First-principles data

alpha-quartz SiO2 (P3221), Al on Si's site next to F on O's site, charge 0, C1 symmetry, atom: the defect's F, with 1 Si and 1 Al as neighbours
functional: r²SCAN
largest eigenvalue of the on-site force-constant matrix (all other atoms held fixed): 26.4 eV/Å²
second-largest eigenvalue of the single-atom Hessian (all other atoms frozen): 6.46 eV/Å²
on-site force constant along the softest direction (all other atoms fixed): 3.83 eV/Å²

InGaZnO$_{4}$ with an amorphous structure, O atom (bonded to 1 In, 1 Ga and 1 Zn at 1.82 to 2.13 Å), pristine structure from quench run 4
functional: HSE06 on r2SCAN geometries
remark: such values missed their lab check; a learned potential made the glass
C_Q(¹⁷O): 5.37 MHz